DFT results

perovskite SrTiO3 with 1 substitutional Al_Ti and 1 interstitial H in 4 formula units, lowest arrangement found, stress-free, space group P1, pseudocubic axes a ≤ b ≤ c by r2SCAN+rVV10 (remark: not checked against measurements; the cell is polar, so this may be a frozen ferroelectric's response; omits the quantum motion that keeps real SrTiO3 non-polar; includes local shifts around the defects) → point-charge polarization with formal ionic charges 13.8 μC/cm²